DFT results

compound, symmetry, method, states at the Fermi level [per eV per atom]
Pd2Ir3La2B4, Fmmm, DFT-r2SCAN, 0.40
Mo4Nb3, R-3, DFT-r2SCAN, 0.54
PtSc2Si2, Immm, DFT-r2SCAN, 0.61
Pt2Ni5Co2, C2/m, DFT-r2SCAN, 0.94
Cu2MgSc3, P4/mmm, DFT-r2SCAN, 0.61
Pt2Sc5Te2, Cmce, DFT-r2SCAN, 0.61
GaRhMg2Ba, P4/mmm, DFT-r2SCAN, 0.38
Nb2Ir2In, P4/mbm, DFT-r2SCAN, 0.51